DFT results

[r2SCAN] MoRe₃S₄Te₄ (R3m, No. 160), neutral S-on-Re antisite, 48-atom cell, from the pure elements: formation energy E_f = 3.12 eV
[PBEsol] Rh3Si2 (rhodium silicide) (P-3m1, trigonal), neutral He at an interstitial site (He_i), (0001) biaxial strain ε = -1%, 30-atom cell, Si-rich limit: formation energy E_f = 1.97 eV
[PBEsol] WC-type tantalum(III) nitride, neutral N self-interstitial (N_i), 36-atom supercell, N-rich conditions: formation energy E_f = 4.39 eV
[r2SCAN] ordered MoSe0.75Te1.25 (Cm, monoclinic), neutral Te vacancy (VTe) (site 3 of 5), 24-atom supercell, referenced to the pure elements (remark: doubtful: it includes the strain energy of another functional's geometry): formation energy E_f = 2.90 eV
[r2SCAN] hexagonal lanthanum trichloride, neutral O at an interstitial site (O_i), 24-atom supercell, La-rich conditions: formation energy E_f = 0.84 eV
[MACE-MPA-0 (machine-learned potential)] GeSb2Se4, neutral Ge-on-Sb antisite (site 2 of 2) in a sheet, 28-atom cell, from the pure elements (remark: doubtful: it includes the strain energy of another functional's geometry): formation energy E_f = -0.12 eV
[PET-OMat-S (machine-learned potential)] 6H-zinc monosulfide, neutral Zn self-interstitial (Zn_i), 36-atom supercell, S-rich conditions: formation energy E_f = 4.50 eV
[SCAN] Pb4SnS2Te3 (C2/m, monoclinic), neutral Sn-on-Te antisite defect (SnTe) (site 1 of 2), 30-atom supercell, referenced to the pure elements (remark: doubtful: it includes the strain energy of another functional's geometry): formation energy E_f = 1.93 eV
[LDA] ordered Ge1.5Si1.5N4 (P-6, hexagonal), neutral Ge self-interstitial (Ge_i), 28-atom supercell, referenced to the pure elements (remark: doubtful: it includes the strain energy of another functional's geometry): formation energy E_f = 4.78 eV
[rVV10] graphite (carbon) (P6_3/mmc, hexagonal), neutral H at an interstitial site (H_i), 36-atom supercell, referenced to the pure elements: formation energy E_f = 1.52 eV
[PET-OMAD-S (machine-learned potential)] Al8C3Si3 (P1, triclinic), neutral C vacancy (VC) (site 3 of 3), 28-atom supercell, referenced to the pure elements: formation energy E_f = 1.08 eV
[PBEsol] A15 V3Si (Pm-3n), neutral Si-on-V antisite, 32-atom cell, Si-rich (remark: doubtful: it includes the strain energy of another functional's geometry): formation energy E_f = -0.91 eV
[LDA] Ta2Mo2CN3 (P3m1, trigonal), neutral Mo vacancy (VMo) (site 2 of 2), 32-atom supercell, referenced to the pure elements (remark: doubtful: it includes the strain energy of another functional's geometry): formation energy E_f = 1.57 eV
[PBE] cesium hexachloroplatinate(IV) (Fm-3m, cubic), neutral Pt vacancy (VPt), 36-atom supercell, referenced to the pure elements: formation energy E_f = 4.54 eV
[BLYP] WO3 (P4/nmm), neutral Cu interstitial, 32-atom cell, O-rich (remark: doubtful: it includes the strain energy of another functional's geometry): formation energy E_f = 1.49 eV
[r2SCAN+D3(BJ)-ATM] ZnSnAsP (Cc, monoclinic), neutral P vacancy (VP), 32-atom supercell, referenced to the pure elements (remark: doubtful: it includes the strain energy of another functional's geometry): formation energy E_f = 1.97 eV